First-principles data

crystal & symmetry & case & functional & remark & result & experiment \\
\hline
L21 GaNi$_2$V & - & - & DFT (LDA) & - & density of states within about 0.2 eV of the Fermi level 0.928 states/eV per atom; mean Fermi velocity 2.252 10⁵ m/s & - \\
FeSi-type AlPd & - & Zn on the Al site, substitution level 1/16 & DFT-r2SCAN & - & substitution energy 0.97 eV & - \\
alpha-PbO2-type O$_2$Ti & - & - & vdW-DF-C09 & - & calculated smallest direct gap 2.737 eV & O2Ti (anatase, I41/amd): smallest direct gap = 3.5 eV \\
BaBiLi & P6$_3$/mmc & Sn on the Bi site, substitution level 1/8 & DFT-HSE06 & doubtful: it includes the strain energy of another functional's geometry & substitution energy 1.74 eV & - \\
TaNb2Si2 & P4/mbm & (101) surface, 12.3 Å film & HSE12 & - & density of states within about 0.2 eV of the Fermi level 0.395 states/eV per atom & - \\
W2TiMoS8 & Pmm2 & - & DFT-HSE06 & - & calculated band gap 0.00 eV & - \\
CdMg$_5$S$_6$ & C2/m & (0 1 0) slab, slab thickness = 16.6 Å & DFT (LDA) & doubtful: it includes the strain energy of another functional's geometry & surface energy 1.08 J/m2 & - \\
C$_2$GeSi$_7$ & R3m & neutral missing C atom (next to 3 Ge and 1 Si), 30-atom cell, μ$_i$ = μ$_i$(pure element) & DFT-r2SCAN & - & formation energy 0.22 eV & - \\
CaRu$_4$Sn$_6$ & I$\bar{4}$2m & (0 0 1) slab, slab thickness = 14.7 Å & DFT-PBEsol & - & surface energy 1.54 J/m2 & - \\
CaAl2O4 & P21/m & Bi substituting for Ca, 1 in 4 & HSE12s & - & calculated widest gap near the Fermi level 2.840 eV; calculated gap between filled and empty levels 1.888 eV; net spin moment of the cell 1 μB; largest spin moment on one atom 0.406 μB & - \\
Ge$_2$LaPd$_4$ & P4$_2$/mnm & - & DFT-HSE06 & - & density of states within about 0.4 eV of the Fermi level 0.422 states/eV per atom & - \\
Br$_5$Li$_3$Tl$_2$ & C2/m & (0 1 0) slab, slab thickness = 6.3 Å & DFT (LDA) & - & calculated smallest direct gap 2.986 eV & - \\
Au$_3$Ba$_2$GeZn$_4$ & P$\bar{4}$m2 & neutral missing Zn atom (site 2 of 3), 30-site supercell & rev-vdW-DF2 & - & density of states within about 0.4 eV of the Fermi level 0.459 states/eV per atom & - \\
Ti3Cr3CN5 & P3m1 & neutral Cr vacancy (site 3 of 3), 48-atom cell, from the pure elements & DFT-PBEsol & not the ground state & formation energy 0.78 eV & - \\
AgBa$_2$IO$_6$ & R$\bar{3}$ & Te on the I site, substitution level 1/4 & DFT-r2SCAN & doubtful & net spin moment of the cell 0.407 μB; largest spin moment on one atom 0.102 μB & - \\
Mn2Fe9Co & P-6m2 & Ru substituting for Fe (site 1 of 5), 11.1% Ru & DFT-r2SCAN & not the ground state; doubtful & lattice constant a 2.618 Å; lattice constant c 25.64 Å; mean distance from the doped site to its 12 nearest neighbours 2.625 Å; change in volume per atom 1.432 % & - \\